Simulation summary

Task: estimate the LAK on r2SCAN geometries result for an In atom (neighbours O at 2.12, 2.13, 2.15, 2.16 and 2.22 Å; nearest metal Ga at 3.15 Å; 4.81 Å from the defect) at an O vacancy (charge +1; the missing O was bonded to 2 Ga; nearest metals Ga at 1.7 Å, Ga at 1.9 Å, Ga at 2.6 Å, In at 3.3 Å and In at 3.6 Å) in amorphous InGaO_x (In/Ga = 1/2) (remark: a learned potential made the glass; this form is never the stable one in HSE06).
Answer: atomic s spin population ρs in the PAW sphere 0.005 electrons, p-projected spin density integrated over the atomic PAW sphere 0.005 electrons and d-projected spin population within the atomic PAW sphere 0.002 electrons

Q: What does DFT-r2SCAN give for an O atom (neighbours Ga at 1.84 Å (which has 3 O), Ga at 1.93 Å (5 O), Ga at 1.97 Å (4 O); 1.97 Å from the defect) at an O vacancy holding one H (charge 0; as H on metal; the missing O was bonded to 3 Ga; nearest metals Ga at 1.8 Å, Ga at 1.9 Å, Ga at 2.3 Å, Zn at 3.1 Å and Zn at 3.2 Å) in amorphous GaZnO_x (Ga/Zn = 1/1) (remark: a learned potential made the glass; this form is never the stable one in HSE06)?
A: The atomic s spin population ρs in the PAW sphere is 0.010 electrons and the p-projected spin density integrated over the atomic PAW sphere is 0.131 electrons.

Q: What does HSE06 on r2SCAN geometries give for an O atom (neighbours Ga at 1.92 Å (which has 4 O), Zn at 1.94 Å (4 O), Ga at 2.00 Å (4 O), Ga at 2.18 Å (5 O); 2.53 Å from the defect) at interstitial H (charge 0; as H on metal; nearest metals Zn at 1.8 Å, Zn at 2.1 Å, In at 2.6 Å, Zn at 2.8 Å and In at 3.1 Å) in a-InGaZnO4 obtained at a quenching rate of 3 K ps⁻¹ (remark: a learned potential made the glass; the structure isn't a minimum in HSE06; this form is never the stable one in HSE06)?
A: The atomic s spin population ρs in the PAW sphere is 0.003 electrons and the p-projected spin density integrated over the atomic PAW sphere is 0.048 electrons.

Q: What does LAK on r2SCAN geometries give for an H atom (neighbours Ga at 1.60 Å (which has 3 O), Ga at 2.00 Å (3 O); nearest O at 2.62 and 2.83 Å) at an O vacancy holding one H (charge 0; as H on metal; the missing O was bonded to 3 Ga; nearest metals Ga at 1.6 Å, Ga at 2.1 Å, Ga at 2.1 Å, Zn at 3.4 Å and Ga at 3.5 Å) in amorphous GaZnO_x (Ga/Zn = 2/1) (remark: a learned potential made the glass; this form is never the stable one in HSE06)?
A: The atomic s spin population ρs in the PAW sphere is 0.016 electrons.

Q: What does DFT-r2SCAN give for an In atom (neighbours O at 2.10, 2.15, 2.17, 2.20, 2.21 and 2.21 Å; nearest metal Zn at 2.93 Å; 4.2 Å from the defect) at interstitial H (charge 0; as H on metal; nearest metals Zn at 1.7 Å, In at 2.6 Å, In at 2.7 Å, Zn at 3.0 Å and Ga at 3.0 Å) in amorphous mixed oxide of indium, gallium and zinc in the atomic proportions 3:1:2 (remark: a learned potential made the glass; the structure isn't a minimum in HSE06; this form is never the stable one in HSE06)?
A: The atomic s spin population ρs in the PAW sphere is 0.001 electrons, the p-projected spin density integrated over the atomic PAW sphere is 0.002 electrons and the d-projected spin population within the atomic PAW sphere is 0.002 electrons.

Q: What does LAK on r2SCAN geometries give for an In atom (neighbours O at 2.10, 2.12, 2.22, 2.23, 2.31 and 2.46 Å; nearest metal Zn at 3.14 Å; 4.61 Å from the defect) at interstitial H (charge 0; as H on metal; nearest metals Zn at 1.9 Å, Zn at 2.8 Å, Zn at 3.0 Å, In at 3.0 Å and In at 3.1 Å) in amorphous In-Zn oxide (In:Zn = 5:1) (remark: a learned potential made the glass; this form is never the stable one in HSE06)?
A: The atomic s spin population ρs in the PAW sphere is 0.002 electrons, the p-projected spin density integrated over the atomic PAW sphere is 0.003 electrons and the d-projected spin population within the atomic PAW sphere is 0.002 electrons.

Q: What does LAK on r2SCAN geometries give for an O atom (neighbours Zn at 2.07 Å (which has 4 O), In at 2.08 Å (5 O), In at 2.11 Å (6 O), Zn at 2.21 Å (5 O); 2.52 Å from the defect) at interstitial H (charge 0; as H on metal; nearest metals Zn at 1.7 Å, Zn at 1.8 Å, Zn at 2.9 Å, In at 3.1 Å and Zn at 3.2 Å) in amorphous InZnO_x (In/Zn = 1/2) (remark: a learned potential made the glass; this form is never the stable one in HSE06)?
A: The atomic s spin population ρs in the PAW sphere is 0.005 electrons and the p-projected spin density integrated over the atomic PAW sphere is 0.089 electrons.

Task: estimate the DFT-r2SCAN result for an In atom (neighbours O at 2.15, 2.15, 2.20, 2.21, 2.28 and 2.32 Å; nearest metal Zn at 3.11 Å; 3.64 Å from the defect) at interstitial H (charge 0; as H on metal; nearest metals Zn at 1.7 Å, In at 2.1 Å, Zn at 2.4 Å, Zn at 2.9 Å and In at 3.0 Å) in amorphous InZnO_x (In/Zn = 1/1) (remark: a learned potential made the glass; the structure isn't a minimum in HSE06; this form is never the stable one in HSE06).
Answer: atomic s spin population ρs in the PAW sphere -0.001 electrons, p-projected spin density integrated over the atomic PAW sphere -0.001 electrons and d-projected spin population within the atomic PAW sphere 0.000 electrons